DFT results

We ran DFT-PBE on HfZr2Ni3Al3 (space group Amm2) (remark: doubtful: it includes the strain energy of another functional's geometry) and found that its energy relative to the composition-weighted average of ZrNiAl and HfNiAl in their P$\bar{6}$2m forms is 0.267 meV atom⁻¹.
When Hf2ZrNi3Al3 (space group Amm2) is calculated with DFT-PBE (remark: doubtful: it includes the strain energy of another functional's geometry), the energy relative to the composition-weighted average of ZrNiAl and HfNiAl in their P$\bar{6}$2m forms is 0.350 meV atom⁻¹.